Calculated properties

Si-I, V_Si–B_Si complex, charge 0, spin 1/2, about Cs symmetry, nucleus: Si with 4 Si at 2.34 to 2.38 Å, 5.94 Å from the atom with the most spin, mean of 2 alike by PBEsol on HSE06 geometries → local spin population from Voronoi analysis 0.026 electrons
monoclinic HfO2 in No. 14, N_i, charge +2, spin 1/2, about C1 symmetry, nucleus: Hf with 7 O at 2.03 to 2.26 Å and 1 N at 2.93 Å, 2.93 Å from the atom with the most spin by PBEsol on HSE06 geometries → local spin population from Voronoi analysis 0.010 electrons
4H-SiC in No. 186, B_Si–B_Si complex, 4H polytype, charge -1, spin 1/2, on the hexagonal site of Si and the hexagonal site of Si, about C1 symmetry, nucleus: Si with 4 C at 1.87 to 1.90 Å, 1.87 Å from the atom with the most spin, mean of 2 alike by hybrid DFT (HSE06) → local spin population from Voronoi analysis 0.011 electrons, Ns↑ − Ns↓ in the atom's PAW sphere -0.003 electrons, p-projected spin magnetization within the atom's PAW sphere -0.006 electrons, d contribution to the site's PAW-sphere spin magnetisation 0.011 electrons
α-quartz SiO2 in P3221, C on Si's site next to interstitial H, charge 0, spin 1/2, about C1 symmetry, nucleus: Si with 4 O at 1.61 to 1.65 Å, 2.66 Å from the atom with the most spin by r2SCAN on HSE06 geometries (remark: this charge is never the stable one) → local spin population from Voronoi analysis 0.004 electrons
beta-Si3N4, C_Si, charge -1, spin 1/2, about C1 symmetry, nucleus: Si with 4 N at 1.72 to 1.75 Å, 2.72 Å from the atom with the most spin by hybrid DFT (HSE06) (remark: this charge is never the stable one) → local spin population from Voronoi analysis 0.014 electrons, Ns↑ − Ns↓ in the atom's PAW sphere 0.005 electrons, p-projected spin magnetization within the atom's PAW sphere 0.005 electrons, d contribution to the site's PAW-sphere spin magnetisation 0.002 electrons
zinc-blende Si0.5Ge0.5 in No. 216, V_Ge, an ordered alloy, charge -3, spin 1/2, about C2v symmetry, nucleus: Ge with 4 Si at 2.41 to 2.46 Å, 4.35 Å from the atom with the most spin, mean of 4 alike by r2SCAN on HSE06 geometries (remark: a lower, rearranged state exists; the state is in doubt) → local spin population from Voronoi analysis 0.013 electrons